First-principles data

Crystal & Space group & Case & Method & Remark & Result \\
\hline
tetragonal Pt$_2$Si & - & (001) in-plane biaxial strain of -1% & DFT (PBEsol) & - & lowest optical-branch frequency at the BZ center (negative for an imaginary mode) 131.7 1/cm \\
triclinic KLi$_4$NbO$_5$ & #2 & (001) in-plane biaxial strain of -1.5% & PET-OMAD-S+D3(BJ) (machine-learned potential) & - & strain energy 3.065 meV atom⁻¹; average in-plane stress (σ$_{xx}$ + σ$_{yy}$)/2 (tensile > 0) -3.197 GPa \\
monoclinic CdCu$_2$O$_4$Sn & #12 & (001) in-plane biaxial strain of +1.5% & MACE-MPA-0 (machine-learned potential) & - & strain energy 3.941 meV atom⁻¹; average in-plane stress (σ$_{xx}$ + σ$_{yy}$)/2 (tensile > 0) 2.837 GPa \\
tetragonal CoCuLi$_2$O$_4$ & #119 & - & PET-OMat-S (machine-learned potential) & - & bulk modulus K 114 GPa \\
Ti3VAl2C2 & P3m1 & +1% biaxial strain in the (0001) plane & DFT (PBEsol) & - & density of states N(E) averaged over approximately E$_F$ ± 0.2 eV 0.441 states/eV per atom; strain energy 2.495 meV atom⁻¹; average in-plane stress (σ$_{xx}$ + σ$_{yy}$)/2 (tensile > 0) 3.021 GPa \\
rhombohedral Cl$_4$PbSr & #166 & ε_[11$\bar{2}$0] = +4.5%, uniaxial & DFT (PBE) & - & mean atomic volume 29.6 Å^3/atom \\
trigonal Ge$_3$Si & #164 & ε_[0001] = +0.8%, uniaxial & DFT (PBE) & without LO-TO splitting & highest phonon wavenumber at q = 0 (without LO–TO splitting) 382 1/cm \\
orthorhombic Mo$_2$Ti & #69 & (010) in-plane biaxial strain of +1% & DFT (PBE) & - & density of states N(E) averaged over approximately E$_F$ ± 0.2 eV 1.087 states/eV per atom; Fermi velocity averaged over the Fermi surface 4.431 10⁵ m/s; strain energy 3.145 meV atom⁻¹; average in-plane stress (σ$_{xx}$ + σ$_{yy}$)/2 (tensile > 0) 2.988 GPa \\